DFT results

[DFT-r2SCAN] PbAu₂P₂ (Cmcm, orthorhombic): D(E) averaged from about 0.2 eV below to about 0.2 eV above E_F = 0.317 states/eV per atom
[AM05] NiKS₂ (C2/c, monoclinic): D(E) averaged from about 0.2 eV below to about 0.2 eV above E_F = 0.663 states/eV per atom
[DFT (LDA)] MoWSi₄ (010) (Cmmm, orthorhombic), 15.6 Å film: D(E) averaged from about 0.2 eV below to about 0.2 eV above E_F = 0.319 states/eV per atom
[DFT (LDA)] BeTiB (P-6m2), (11-20) surface, 8.2 Å film: D(E) averaged from about 0.2 eV below to about 0.2 eV above E_F = 0.578 states/eV per atom
[PBE+D3(BJ)] BeGeAs₂ (112̄0) (R3m, rhombohedral), 5.7 Å film: D(E) averaged from about 0.2 eV below to about 0.2 eV above E_F = 0.275 states/eV per atom
[DFT-PBEsol] Ta2B (Pbcn), (001) surface, 8.4 Å film: D(E) averaged from about 0.2 eV below to about 0.2 eV above E_F = 0.717 states/eV per atom
[PW91] Co (Fm-3m), (111) surface, 8.0 Å film: D(E) averaged from about 0.2 eV below to about 0.2 eV above E_F = 0.754 states/eV per atom, spin polarisation of the electronic states near the Fermi level = -60.08 %, maximum local spin moment = 1.718 μB
[DFT-PBE] Ir₂P (diiridium phosphide), film with its surfaces parallel to the (111) planes, about 10 Å thick: D(E) averaged from about 0.2 eV below to about 0.2 eV above E_F = 0.336 states/eV per atom
[DFT (LDA)] kotulskite (palladium monotelluride) (P6₃/mmc, hexagonal), (112̄0) surface plane, 6.3 Å film: D(E) averaged from about 0.2 eV below to about 0.2 eV above E_F = 0.455 states/eV per atom
[DFT-PBEsol] Th2Ga (I4/mcm): D(E) averaged from about 0.2 eV below to about 0.2 eV above E_F = 0.938 states/eV per atom
[DFT-PBEsol] RuZrSi₂ (010) (Pmc2₁, orthorhombic), 21.2 Å film: D(E) averaged from about 0.2 eV below to about 0.2 eV above E_F = 0.598 states/eV per atom
[DFT-PBE] Si₅C, film with its surfaces parallel to the (112̄0) planes, about 7 Å thick ({110} on the underlying cubic axes): D(E) averaged from about 0.2 eV below to about 0.2 eV above E_F = 0.195 states/eV per atom